First-principles data

crystal; symmetry; system; functional; remark; result
Mo11V(001) surface; Immm, no. 71; 19.8 Å slab; LDA; doubtful: it includes the strain energy of another functional's geometry; surface formation energy 3.33 J/m^2
Mo3As2P; R32, no. 155; -; PBEsol; -; volume per atom 15.3 A^3/atom
AgPtY2; P4/mmm, no. 123; neutral Ag on the Y site, vs. pure elements, 32 atoms/cell; HSE06; doubtful: it includes the strain energy of another functional's geometry; formation energy E_f 0.82 eV
Cs2CeCl6 (cesium hexachlorocerate(IV)); Fm-3m, no. 225; (111) slab, 18.3 Å slab; HISS; -; ionization energy 8.51 eV
PdV5(100) surface; C2/m, no. 12; 13.3 Å slab; HISS; -; mean density of states in a window of roughly ±0.2 eV centred on EF 0.492 states/eV per atom
SnVS2Se2; Pm, no. 6; Se-site P (site 1 of 4), 25% P doping; PBEsol+DMFT; -; "largest persistent d-electron local moment in the paramagnet 1.928 Bohr magnetons; largest instantaneous d-shell magnetic moment 2.411 Bohr magnetons"
Cu3AsS4; P-43m, no. 215; -; OFR2; -; mean density of states in a window of roughly ±0.4 eV centred on EF 0.399 states/eV per atom
Al2CuNi(110) surface; P4/mmm, no. 123; 8.2 Å slab; PBEsol; -; mean density of states in a window of roughly ±0.2 eV centred on EF 0.366 states/eV per atom